Simulation summary

According to r2SCAN meta-GGA, one additional He atom incorporated in an amorphous Ti35Si22N43 matrix (mean value for the set of cells) (remark: not checked against measurements; the glass itself settled at a site, which makes this unsure; a most stable site has a host atom moved to another place, and a lower one may have been missed; leaves out a cell whose lowest site has an imaginary mode; a learned potential made the glass) has a zero-point correction to the solution energy at the most stable site (from He gas) of 0.06 eV and a ZPE contribution to the diffusion activation energy of 0.03 eV.